First-principles data

crystal & symmetry & case & theory & remark & result \\
\hline
Cd3SeTe2 & Imm2 & +0.75% biaxial strain in the (001) plane & PET-OMat-S+D3(BJ) (machine-learned potential) & - & atomic volume 32.7 Å³ per atom \\
Hf2MoNbO8 & Amm2 & - & revTPSS & - & net magnetic moment μ 0.08 μB per atom \\
In3Al3P2Sb4 & P3m1 & - & r2SCAN meta-GGA & - & atomic volume 29.1 Å³ per atom \\
ordered Sc$_{0.25}$Al$_{0.75}$N & P3m1 & external pressure of 16 GPa & DFT (PBEsol) & - & atomic volume 10.5 Å³ per atom \\
TiNbMo$_2$ & P2/m & - & DFT (PBEsol) & without LO-TO splitting & highest Γ-point phonon frequency 277 cm⁻¹ \\
IrRh$_3$ & P-6m2 & - & RPBE & - & density of states at the Fermi level 1.295 states/eV per atom \\
LaBiAl$_2$O$_6$ & I-42m & under uniaxial strain of +1.5% in the [100] direction, other dimensions fixed & r2SCAN meta-GGA & - & electron effective mass m* 0.32 m_0 \\
ordered Ta$_{0.5}$Nb$_{0.5}$Ru$_3$ & P4/mmm & +1.2% shear deformation between [001] and [110] & TPSS & - & N(E) within ~0.2 eV of E$_F$ 1.148 states/eV per atom \\